[DFT-PBE] RuRhAl in I4mm, neutral Rh-on-Ru antisite, relative to the pure elements, supercell of 27 atoms: E_f = -0.67 eV
[PBE+D3(BJ)] SnC in R3m, neutral Sn monovacancy (site 4 of 4), 32-atom cell, C-rich growth conditions (remark: doubtful: it includes the strain energy of another functional's geometry): E_f = 5.90 eV
[DFT-r2SCAN] Ge₆Si in C2/m, neutral Ge monovacancy (site 2 of 6), 56-atom cell, Ge-rich growth conditions (remark: doubtful: it includes the strain energy of another functional's geometry): E_f = 2.88 eV
[DFT (LDA)] wurtzite Si₀.₅Ge₀.₅ in P6₃mc, neutral Ge-on-Si antisite, 36-atom cell, Ge-rich growth conditions (remark: doubtful: it includes the strain energy of another functional's geometry): E_f = 0.01 eV
[PET-OMAD-S (machine-learned potential)] ordered Hf₀.₅Zr₀.₅S₂ in P2/m, neutral Zr-on-Hf antisite, relative to the pure elements, supercell of 24 atoms (remark: doubtful: it includes the strain energy of another functional's geometry): E_f = 0.03 eV
[DFT-r2SCAN] pyrargyrite (Ag₃SbS₃) in R3c, neutral S monovacancy, relative to the pure elements, supercell of 28 atoms (remark: doubtful: it includes the strain energy of another functional's geometry): E_f = 1.93 eV
[PET-OMat-S (machine-learned potential)] Ga₂AlAs₂Sb in Cm, neutral Ga self-interstitial, relative to the pure elements, supercell of 36 atoms: E_f = 1.26 eV
[DFT-r2SCAN] D024 HfPd₃, neutral Hf monovacancy (site 2 of 2), 32-atom cell, Hf-rich growth conditions: E_f = 5.19 eV
[DFT-r2SCAN] In₂Ga₄P₃Sb₃ in Pmm2, neutral interstitial O, relative to the pure elements, supercell of 24 atoms: E_f = -1.80 eV
[PET-MAD-S 1.6 (machine-learned potential)] ordered Sn₀.₅Ge₀.₂₅Si₀.₂₅ in P4̄m2, neutral Si-on-Ge antisite, relative to the pure elements, supercell of 32 atoms: E_f = 0.28 eV
[SevenNet-l3i5 (machine-learned potential)] BaEuSi₄ in P3̄m1, neutral interstitial H, relative to the pure elements, supercell of 24 atoms: E_f = -0.12 eV
[DFT-PBE] Mg₂BiVO₆ in Pnma, neutral vanadium monovacancy, relative to the pure elements, supercell of 40 atoms: E_f = 12.08 eV
[PET-OMat-S (machine-learned potential)] ordered Zr₀.₅Ti₀.₅Si in Pmc2₁, neutral Si monovacancy (next to 2 Si, 3 Ti and 4 Zr), relative to the pure elements, supercell of 32 atoms: E_f = 2.32 eV
[DFT-PBEsol] CuRh₂S₄ in I4₁/amd, neutral S monovacancy, relative to the pure elements, supercell of 28 atoms: E_f = 2.08 eV
[r2SCAN+D3(BJ)-ATM] Mg2CdZnO4 in Pmm2, neutral O vacancy (site 2 of 4), 32-atom cell, from the pure elements: E_f = 5.60 eV
[SevenNet-0+D3(BJ) (machine-learned potential)] Al₅PSbAs₃ in P1, neutral Al monovacancy (next to 2 As and 2 P), relative to the pure elements, supercell of 30 atoms: E_f = 2.72 eV